Calculated properties

Crystal & Space group & Method & Volume [Å³ per atom] \\
\hline
Ni$_4$NbTi$_5$ & P4/mmm & DFT-r2SCAN & 14.3 \\
Pd4Au5Ga & C2/m & DFT-r2SCAN & 16.2 \\
In$_4$Mg$_6$Sr & P-6m2 & DFT-r2SCAN & 25.4 \\
Ga$_7$AgLa$_2$ & P4mm & DFT-r2SCAN & 20.5 \\
ZrTe$_4$Cl$_6$ & P-1 & r2SCAN+rVV10 & 32.0 \\
AuLa$_2$O$_4$ & Cmce & DFT-r2SCAN & 15.7 \\
SrSn3 & P4mm & DFT-r2SCAN & 30.0 \\
CoIrCl6 & P1 & r2SCAN+U+rVV10 & 22.2 \\
Ir$_2$La$_4$S & C2/m & DFT-r2SCAN & 30.7 \\
V$_5$As$_4$ & I4/m & DFT-r2SCAN & 15.5 \\
BaSn2Bi & Cmcm & r2SCAN+rVV10 & 34.4 \\
Pd$_3$Ba$_4$O$_9$ & P1 & DFT-r2SCAN & 15.6 \\
Ir$_2$Sr$_3$O$_9$ & R-3c & DFT-r2SCAN & 13.0 \\
Al$_4$MgSc$_5$ & P4/mmm & DFT-r2SCAN & 19.9 \\
Hf2PS2 & R-3m & r2SCAN+rVV10 & 20.4 \\
Ce3PuO8 & R-3m & DFT-r2SCAN & 13.3 \\